Computed values

Formula	System	Theory	Remark	Result
amorphous WO3	reaction W-O + HBr → W-Br + H-O of one molecule with one W-O bond, at one 1.7 Å bond picked for a low transition state, with the attacked W bonded to 5 O, and the leaving O to 1 W	PBE0-D3(BJ) on r²SCAN+rVV10 geometries	barely checked against measurements; a learned potential made the glass; its cells are open ones, with large voids; probably about 0.2 eV too low, to judge by coupled cluster on molecules; the search is unsure in glasses with a metal; the attacked bond doesn't fully break	ETS (vs. free gas + empty glass) -0.05 eV; barrier to reaction from the molecule's energetically most favourable state beside the bond 0.39 eV
gas-phase dissociation CoH(cod) → Co(cod) + H	cod: 1,5-cyclooctadiene	PBE0-D3(BJ)//ωB97X-D3(BJ)	not checked against measurements; a ground state's spin is unsure	bond strength (BDE, 0 K) 2.61 eV
antipolar Pbca-HfO2 with 12.5% of the host cations replaced by aluminum and 6.25% by tungsten	fully relaxed, single Hf26Al4W2O64 SQS	HSE06 on r²SCAN+rVV10 geometries	not checked against measurements	energy relative to the polar o-phase (Pca2_1) 36.7 meV per formula unit
reaction CH3OH* → CH3* + OH* on Ru(10-15) precovered with 2.2 tmm per nm²	1.35 nm² cell, tmm: trimethylenemethane	r²SCAN+rVV10//rev-vdW-DF2	the same calculation in rev-vdW-DF2 missed its lab check on clean surfaces' barriers; the layer rearranges into a lower form than its reference; the layer has a lower arrangement that the search missed; counts from the reactant's rearranged layer; the search may have missed a lower arrangement of the layer	Ea from the adsorbed reactant 1.52 eV
a free-standing (100) film of 8 cation layers cut from anatase (I41/amd) TiO2	2×1 cell, with 4 NH3 taken up on each face per 72 Å² cell	r²SCAN on r²SCAN+rVV10 geometries	not checked against measurements	E_surf (mean of both faces, relative to the crystal and free NH3 at 0 K) 0.1 J/m^2; ΔE_ads per NH3 vs. the bare slab (exothermic if negative) -0.732 eV
rutile SnO2	Pd incorporated on the Sn sublattice, most favourable atomic arrangement for each defect charge	r²SCAN	not checked against measurements	algebraically smallest eigenvalue of Pij, the elastic dipole tensor, in the 0 charge state (positive if the crystal expands) -6.1 eV; intermediate eigenvalue of the elastic dipole tensor in charge state 0 (positive for lattice expansion) -5.3 eV; P1 in the 0 charge state (elastic dipole principal values ordered P1 ≥ P2 ≥ P3, positive for dilatation of the crystal) -4.5 eV
a-InZnO (In:Zn = 2:1)	O atom (bonded to 2 In and 1 Zn; 3.84 Å from the defect) at interstitial H (charge +1; as a hydroxyl; nearest metals In at 2.6 Å, In at 2.7 Å, In at 3.0 Å, In at 3.1 Å and In at 3.1 Å)	LAK on r²SCAN geometries	such values missed their lab check; a learned potential made the glass; includes a lasting rearrangement of the glass	C_Q(¹⁷O) -2.29 MHz
alpha-AlF3 (01-12), 6-fold coordinated site	reaction AlH* + F* + SiH4(g) → AlH2* + SiH3F(g) at a top Al atom (originally bonded to 6 F), 1.92 nm² supercell	RPBE//r²SCAN+rVV10	not checked against measurements	reaction energy for uptake of the ligand 0.87 eV